r2SCAN gives Mn₅P₃ (Imm2, orthorhombic) a density of 4.54 g/cm³, an energy above competing phases of 52 meV/atom, a cohesive energy of 3.79 eV/atom and a states at Fermi level of 0.35 per eV per atom.
r2SCAN gives wurtzite CrN a density of 5.05 g/cm³, an energy above competing phases of 315 meV/atom, a cohesive energy of 4.69 eV/atom and a states at Fermi level of 0.39 per eV per atom. Measurements on CrN (Fm-3m) find a density of 6.18 g/cm³ (X-ray). Measurements on CrN (rock-salt, Fm-3m) find a cohesive energy of 5.15 eV per atom.
PBE gives Nb4Ni6Sn5 (I-4) a density of 8.22 g/cm³ and a cohesive energy of 5.03 eV/atom.
r2SCAN predicts that Y4Fe3IrSi4 (P-4m2) has a density of 6.27 g/cm³, an energy above competing phases of 68 meV/atom, a cohesive energy of 5.36 eV/atom and a states at Fermi level of 0.56 per eV per atom.
r2SCAN predicts that Li₇B₂N₄(N₃) (Cm, monoclinic) has a density of 1.55 g/cm³ and a cohesive energy of 4.27 eV/atom.
r2SCAN gives KMnO₄ (Pnma, orthorhombic) (spin polarization neglected) a density of 2.85 g/cm³ and a cohesive energy of 4.13 eV/atom. Experiment gives KMnO4 (Pnma) a cohesive energy of 2203.8 kJ/mol (enthalpy of atomisation at 298.15 K). Experiment gives KMnO4 (orthorhombic, H0_2, Pnma) a density of 2.703 g/cm³.
r2SCAN gives Mo3S3Br (R-3) a density of 5.53 g/cm³, a cohesive energy of 4.68 eV/atom and a states at Fermi level of 0.635 per eV per atom.
r²SCAN+rVV10 predicts that Na₃GdBr₆ (R-3, rhombohedral) has a density of 3.82 g/cm³, an energy above competing phases of 27 meV/atom and a cohesive energy of 3.56 eV/atom.
r2SCAN gives K2NiOsO6 (Fm-3m) a density of 5.90 g/cm³, an energy above competing phases of 42 meV/atom and a cohesive energy of 4.54 eV/atom.
r2SCAN predicts that Hf2Ta2O9 (P2/c) has a density of 10.77 g/cm³, an energy above competing phases of 20 meV/atom and a cohesive energy of 7.57 eV/atom.
PBE predicts that NaMgAs (P4/nmm, tetragonal) has a density of 2.89 g/cm³ and a cohesive energy of 2.49 eV/atom.
r2SCAN predicts that BaNiAs₂ (Cmcm, orthorhombic) has a density of 5.36 g/cm³, an energy above competing phases of 18 meV/atom and a cohesive energy of 3.93 eV/atom.